First-principles data

According to rev-vdW-DF2//r2SCAN+rVV10, the etch step *Al + *OH + HCl(g) → *Al-Cl + H2O(g) (HCl turning OH into H2O) on OH/H₂O-terminated AlN(0001) (3:1 ratio, all topmost Al sites occupied) (in-plane cell area of 1.00 nm²) (remark: not checked against measurements; a higher saddle may lie on the way; other bonds change too; the polar slab has an unscreened field; the saddle covers only a later part of the step; the saddle covers only part of the step; the saddle may be that of another motion; the surface is metastable, as it has a lower form) has a reverse barrier (from the adsorbed products) of 0.13 eV.
At the r²SCAN level, an O atom (bonded to 3 Ga at 1.89 to 2.14 Å) in a-Ga₂O₃ (pristine, quenched model 5) (remark: such values missed their lab check; a learned potential made the glass) shows a quadrupole coupling C_Q of ¹⁷O of 4.86 MHz and a field-gradient asymmetry η of 0.85.
According to LAK with a full core hole on r2SCAN geometries, an O atom (neighbours Zn at 1.96 Å (which has 4 O), Zn at 1.97 Å (4 O), Ga at 2.01 Å (5 O), In at 2.13 Å (5 O)) in In-Ga-Zn oxide (amorphous, 1:3:6 metal atomic ratio) (quenched sample no. 5, free of defects, convolved with a 1 eV broadening function, energies calibrated on the observed peak of ZnO) (remark: such values missed their lab check; a learned potential made the glass) has a peak energy of the O K-edge absorption (5th of 5 peaks) of 546.5 eV.
According to RPBE ΔSCF on r2SCAN+rVV10 geometries, an As atom (bonded to 4 Ta of the surface) of reacted AsH3 (split into As (on Ta) and 3 × H (on Ta)) on bare Ta(110) (coverage 0.81 per nm²) (remark: not checked against measurements; other products may be lower) has a core-level As 3d5/2 binding-energy shift (relative to As bonded to 3 H in gaseous AsH3, after adding the adsorbate-free surface's work function) of -4.42 eV.
According to HSE06-D3//r2SCAN+rVV10, HBr on cubic (zinc-blende) ZnS(110) precovered with one H₂S per top Zn site, of which one third is dissociated as SH + H (intact molecule, surface coverage 0.82 nm^-2) (remark: not checked against measurements; at best metastable, as a reacted form is lower in r2SCAN+rVV10) has an adsorption energy (negative if bound) of -0.44 eV.
At the HSE06 ΔSCF on r2SCAN+rVV10 geometries level, a surface Cu atom (bonded to O; 1.0 Å below the adsorbate-free surface's top heavy atom; one of 3 alike) beside reacted SiH2(NHtBu)2 (split into C8H21N2Si (on Cu and O) and OH (with O from the slab, with no bond to the surface)) on clean Cu₂O(111) (adsorbed at a surface density of 0.81 × 10¹⁴ per cm²) (remark: its lab check passed, but had no case like this; another termination may be more stable; the surface is metastable, as it has a lower form; includes a rearrangement of the slab; its calibration, in a metal, may not carry over; other products may be lower; less sure for a transition metal in a compound) shows a core-level Cu 2p3/2 binding energy (from the vacuum level of the adsorbate-free surface, calibrated to one measured line) of 937.69 eV.
According to DD-PBE0 on HSE06 geometries, an Ir_{Si} center in beta-silicon nitride (q = 0, S = 1/2, approximate Cs symmetry) has a net spin on all the Ir atoms of 0.57 electrons, a net spin on all the N atoms of 0.38 electrons and a net spin on all the Si atoms of 0.05 electrons.
At the r2SCAN ΔSCF on r2SCAN+rVV10 geometries level, a surface O atom (bonded to Hf, and to Si of the adsorbate; accepting an H bond from O; level with the adsorbate-free surface's top heavy atom) beside reacted SiH3Cl (split into SiH3 (on O) and Cl (on Hf)) on amorphous HfO₂ surface at a coverage of 6.7 OH per nm² (adsorbed at a surface density of 0.84 × 10¹⁴ per cm²) (remark: its lab check passed, but had no case like this; one small patch, and a learned potential made the glass; other products may be lower) shows a core-level O 1s binding energy (from the vacuum level of the adsorbate-free surface, calibrated to one measured line) of 535.79 eV, a core-level O 1s binding-energy shift (relative to the substrate's own line) of 1.44 eV, an initial-state part of the O 1s shift (relative to the substrate's own line) of 0.48 eV and a final-state (screening) part of the O 1s shift (relative to the substrate's own line) of 0.96 eV.
According to r²SCAN, Pt_Ta substitutional defect in amorphous Ni₅₀Ta₅₀ (average over sites) (remark: not checked against measurements; a learned potential made the glass; only 2 sites gave a value; sites were chosen for an easy hop of the host's atom) has a binding energy to a neighbouring Ta vacancy (positive if they attract) of -0.26 eV and a barrier to hop into a neighbouring Ta vacancy of 0.66 eV.
According to RPBE//rev-vdW-DF2, NiCl₂(a) → NiCl(a) + Cl(a) on the Al-terminated (101̄1) face of Ni₂Al₃ (remark: it probably has a faster way to split) has an activation barrier from the adsorbed reactant of 0.12 eV and an energy of the transition state relative to the gas-phase reactant of -4.44 eV.
At the RPBE//r2SCAN+rVV10 level, the reaction Al(HCOO)2* + F* → Al vacancy + AlF(HCOO)2(g) at a top Al atom (originally bonded to 6 F) on α-AlF3(01-12) at its sixfold site (1.92 nm² cell) (remark: not checked against measurements; a state may be metastable) shows a desorption energy of the etch product of 3.47 eV.
According to GGA-PBEsol, antipolar orthorhombic (Pbca) HfO2 with Ba on 6.25% of the cation sites and Mo on 6.25% of the cation sites (stress-free, one quasi-random Hf28Ba2Mo2O64 cell) (remark: not checked against measurements) has an energy relative to the polar Pca21 phase of -7.3 meV per formula unit.
At the optB88-vdW//rev-vdW-DF2 level, CH₃OH(ads) → CH₃(ads) + OH(ads) on Ru(0001) at a p-cymene precoverage of 0.6 nm⁻² (1.59 nm² cell, cymene: p-cymene) (remark: the same calculation in rev-vdW-DF2 missed its lab check on clean surfaces' barriers) shows an activation barrier from the adsorbed reactant of 1.75 eV, a reverse activation barrier from the separately adsorbed products of 2.51 eV and an energy of the transition state relative to the gas-phase reactant of 1.02 eV.
At the r²SCAN level, an O atom (bonded to 3 In; 3.47 Å from the defect) at an O vacancy (charge 0; the missing O was bonded to 2 In and 1 Ga; nearest metals In at 1.9 Å, In at 2.1 Å, Ga at 2.2 Å, In at 3.6 Å and In at 3.6 Å) in amorphous In-Ga-O with In:Ga = 2:1 (remark: such values missed their lab check; a learned potential made the glass; it may ionize in a larger cell) shows a quadrupole coupling C_Q of ¹⁷O of 4.20 MHz and a field-gradient asymmetry η of 0.77.
At the GGA-PBEsol level, Sn migration by the vacancy mechanism in θ-TaN (P-6m2) (path: the lowest for long-range travel, on Ta's site, paired with a vacancy of Ta) (remark: a rival form or path lies close; not checked against measurements) shows a migration volume (positive if pressure raises the barrier) of 2.6 Å³, a slope of the migration barrier with tensile biaxial strain in the (001) plane of -133 meV/%, a slope of the migration barrier with tensile strain under uniaxial stress along [100] (minimum over orientations) of -119 meV/% and a slope of the migration barrier with tensile strain under uniaxial stress along [100] (maximum over orientations) of 73 meV/%.
According to r²SCAN, an O atom (neighbours Zn at 2.02 Å (which has 4 O), Zn at 2.05 Å (4 O), Zn at 2.07 Å (5 O), In at 2.11 Å (5 O); 2.41 Å from the defect) at an O vacancy with one H 4.0 Å away (charge 0; as H on metal; the missing O was bonded to 2 In and 2 Zn; the metals nearest to the vacant site are Ga at 1.8 Å, In at 2.0 Å, Zn at 2.1 Å, Zn at 2.8 Å and Zn at 3.3 Å) in amorphous In-Ga-Zn oxide (In:Ga:Zn = 1:1:2) (remark: a learned potential made the glass; this form is never the stable one in HSE06) has a net s spin on the atom (in its PAW sphere) of 0.003 electrons and a net p spin on the atom (in its PAW sphere) of 0.050 electrons.